{"compound": "La₈Sb₃As₂S₃", "space_group": "C2/m", "system": "-0.5% [001] uniaxial strain", "method": "r2SCAN", "mean density of states in a window of roughly ±0.4 eV centred on E_F [states/eV per atom]": 0.372, "E_strained − E_unstrained [meV atom⁻¹]": 0.201, "uniaxial stress (+ tensile, − compressive) [GPa]": -0.415}
{"compound": "BaOsGeO₆", "space_group": "P-31m", "method": "r2SCAN", "mean density of states in a window of roughly ±0.4 eV centred on E_F [states/eV per atom]": 0.792, "ΔE relative to the P312 configuration [meV atom⁻¹]": 145.6}
{"compound": "CaMg5AlGa", "space_group": "C2/c", "method": "optB86b-vdW", "mean density of states in a window of roughly ±0.4 eV centred on E_F [states/eV per atom]": 0.398}
{"compound": "Mn2FeAl3", "space_group": "P4/mmm", "system": "-2% biaxial strain in the (001) plane", "method": "PBEsol", "mean density of states in a window of roughly ±0.4 eV centred on E_F [states/eV per atom]": 0.867, "max. atomic spin moment m_s [μB]": 2.030, "magnetocrystalline anisotropy energy (positive for an easy axis) [meV atom⁻¹]": 0.069, "magneto-crystalline anisotropy energy (MAE) per volume (positive values favour an easy axis) [MJ/m³]": 0.916, "μ_orb of the most magnetic element [μB]": 0.037, "mean biaxial stress (tension positive) [GPa]": -3.865}